DFT results

monolayer Ga2S3 in the α-In2Se3 structure, in a form with sixfold metals and the middle anion moved along a lattice vector, on the polar form's lattice
functional: DFT-PBEsol
remark: not checked against measurements
energy relative to the polar form: 119.91 meV per 5-atom cell

an α-In2Se3-type monolayer of In2S3, at -2% biaxial strain, in a form that is polar, but stacked as AbBaC, on the polar form's lattice
functional: DFT-r2SCAN
remark: not checked against measurements
energy relative to the polar form: 6.45 meV per 5-atom cell

an α-In2Se3-type monolayer of In2Se3, at +2% biaxial strain, in a form with sixfold metals and the middle anion centred (AbCaB), on the polar form's lattice
functional: HSE06 on r2SCAN+rVV10 geometries
remark: not checked against measurements
energy relative to the polar form: 285.67 meV per 5-atom cell

an α-In2Se3-type monolayer of Ga2Se3, at +1% biaxial strain, in a form with sixfold metals and the middle anion moved along a lattice vector, on the polar form's lattice
functional: r2SCAN+rVV10
remark: not checked against measurements
energy relative to the polar form: 16.57 meV per 5-atom cell